Within DFT-r2SCAN, an In atom (bonded to 5 O; 3.88 Å from the defect) at an O vacancy holding one H (charge +1; as H on metal; the missing O was bonded to 1 In and 2 Ga; nearest metals Ga at 1.9 Å, Ga at 2.5 Å, In at 2.6 Å, In at 2.9 Å and Ga at 3.6 Å) in amorphous In-Ga-O with In:Ga = 2:1 (remark: such values missed their lab check, which had only other elements; a learned potential made the glass) is found to have a quadrupole coupling C_Q of ¹¹⁵In of 146 MHz and a field-gradient asymmetry η of 0.88.

Within DFT-r2SCAN, an In atom (bonded to 4 O; 3.77 Å from the defect) at interstitial H (charge +1; as a hydroxyl; nearest metals Zn at 2.3 Å, In at 2.4 Å, In at 2.4 Å, In at 2.6 Å and In at 3.7 Å) in amorphous In-Zn-O with In:Zn = 5:1 (remark: such values missed their lab check, which had only other elements; a learned potential made the glass) is found to have a quadrupole coupling C_Q of ¹¹⁵In of 185 MHz and a field-gradient asymmetry η of 0.89.

Within HSE06 on r2SCAN geometries, an In atom (bonded to 6 O; 2.85 Å from the defect) at an O vacancy holding two H (charge +2; as one H on metal and a hydroxyl; the missing O was bonded to 3 In and 1 Ga; nearest metals In at 2.1 Å, In at 2.2 Å, Ga at 2.4 Å, In at 2.4 Å and Ga at 3.7 Å) in amorphous 3:2:1 indium-gallium-zinc oxide (remark: such values missed their lab check, which had only other elements; a learned potential made the glass) is found to have a quadrupole coupling C_Q of ¹¹⁵In of 214 MHz.

An In atom (neighbours O at 2.07, 2.11, 2.16, 2.18, 2.24 and 2.24 Å; nearest metal Ga at 2.88 Å; 3.06 Å from the defect) at interstitial H (charge +1; as a hydroxyl; nearest metals Ga at 2.4 Å, Ga at 2.6 Å, Ga at 2.9 Å, Ga at 2.9 Å and In at 3.1 Å) in amorphous In-Ga-O with In:Ga = 1:5 was studied in DFT-r2SCAN (remark: such values missed their lab check, which had only other elements; a learned potential made the glass; includes a lasting rearrangement of the glass), where its quadrupole coupling C_Q of ¹¹⁵In equals -215 MHz and its field-gradient asymmetry η equals 0.42.